PBE+U run on Li₂CoGe₂O₆ in Fdd2 finished: magnetic moment per atom = 0.27 μ_B/atom
PBE+U run on Na₂CrGe₃O₉ in P1 finished: magnetic moment per atom = 0.13 μ_B/atom
mBJ run on MgCr₂O₄ in I4₁/amd, +1% biaxial strain parallel to (001) finished: magnetic moment per atom = 0.00 μ_B/atom
optB86b-vdW run on L21 Ni₂MnIn, -0.8% biaxial strain parallel to (001) finished: magnetic moment per atom = 1.05 μ_B/atom [measured: unstrained Ni2MnIn (L21, Fm-3m): saturation moment per atom 1.11 μB (spontaneous magnetisation at 4.2 or 5 K)]
GGA-PBEsol run on VGeO₄ in Cmmm, lattice parameters set to MnGeO₄ values finished: magnetic moment per atom = 0.16 μ_B/atom
DFT-LDA run on MnTe in P6₃/mmc, P = 4 GPa finished: magnetic moment per atom = 0.73 μ_B/atom
DFT-LDA run on MnFePdNi in P4mm, +3.38% shear strain between [100] and [001] finished: magnetic moment per atom = 1.82 μ_B/atom
PBE+U run on Gd₂Ti₂O₅Te₂ in I4/mmm finished: magnetic moment per atom = 1.28 μ_B/atom
GGA-PBE run on La₂MnCoSi₂ in P-4m2, +1% biaxial strain parallel to (001) finished: magnetic moment per atom = 0.10 μ_B/atom
HSE run on Na₂Cu₂TeO₆ in C2/m, uniaxial strain ∥ [001]: +1.5% finished: magnetic moment per atom = 0.00 μ_B/atom
PBE+U run on Gd₃GaSb₃ in Cmce finished: magnetic moment per atom = 3.13 μ_B/atom
DFT-LDA run on FeAlO₃ in R32 finished: magnetic moment per atom = 0.00 μ_B/atom [measured: FeAlO3 (orthorhombic, Pna21): saturation moment per atom 0.08 μB (powder, approximate, spontaneous magnetization per Fe)]
GGA-PBE run on rhombohedral Cr₂Se₃ in R-3, +2.4% biaxial strain in (0001), no Poisson relaxation finished: magnetic moment per atom = 1.20 μ_B/atom
r²SCAN run on CoAg in Pm-3m finished: magnetic moment per atom = 0.98 μ_B/atom
GGA-PBE run on MnCo in P4/mmm finished: magnetic moment per atom = 0.00 μ_B/atom
SCAN run on Fe₃AlH in Pm-3m, moments aligned ferromagnetically finished: magnetic moment per atom = 1.38 μ_B/atom
GGA-PBEsol run on La₂RuAlO₆ in P4/mmm, P = 3 GPa finished: magnetic moment per atom = 0.03 μ_B/atom
GGA-PBEsol run on TiTaNb2Co4 in Amm2, on the lattice of TiTaNb2Ru4 finished: magnetic moment per atom = 0.23 μ_B/atom
GGA-PBEsol run on Ti₂Ta₃C₃Sn₂ in P3m1 finished: magnetic moment per atom = 0.09 μ_B/atom
r²SCAN run on CsMnTiF₆ in Imma finished: magnetic moment per atom = 0.44 μ_B/atom
r²SCAN run on Na₂FeGe₂O₆ in Fdd2 finished: magnetic moment per atom = 0.36 μ_B/atom
GGA-PBEsol run on Sr₂FeVO₆ in P4/mmm finished: magnetic moment per atom = 0.31 μ_B/atom
GGA-PBEsol run on B2 FeRh in Pm-3m, -3% biaxial strain parallel to (001) finished: magnetic moment per atom = 2.07 μ_B/atom [measured: unstrained FeRh (CsCl-type, Pm-3m): saturation moment per atom 1.85 μB (polycrystal, 52.0 at.% Rh; high-temperature ferromagnetic phase, extrapolated to 0 K, magnetization)]
WC run on VNbS₄, two-dimensional (2D) nanosheet, uniaxially strained by +2% along a shortest lattice vector finished: magnetic moment per atom = 0.25 μ_B/atom
DFT-LDA run on MnTiO₃ in R3c finished: magnetic moment per atom = 0.00 μ_B/atom
PW91 run on double perovskite Ba₂LiOsO₆ (remark: doubtful: the smearing may have much effect on the result) finished: magnetic moment per atom = 0.00 μ_B/atom
RPBE run on Ba₂TiMnO₆ in P4/mmm, lattice parameters set to Sr₂TiMnO₆ values finished: magnetic moment per atom = 0.30 μ_B/atom
GGA-PBEsol run on CoPd in P-6m2, lattice parameters set to CoCu values finished: magnetic moment per atom = 1.01 μ_B/atom [measured: unstrained CoPd (phase not stated): saturation moment per atom 1.16 μB]
GGA-PBEsol run on Zr₇V in P-6m2 finished: magnetic moment per atom = 0.17 μ_B/atom
GGA-PBE run on CoPtPdMn in Pmmm finished: magnetic moment per atom = 0.00 μ_B/atom
GGA-PBEsol run on MnCoTi₂O₆ in R3 (remark: not the ground state) finished: magnetic moment per atom = 0.71 μ_B/atom
GGA-PBEsol run on Co₆Pd in P-3m1, -0.75% biaxial strain parallel to (0001) (remark: doubtful) finished: magnetic moment per atom = 1.41 μ_B/atom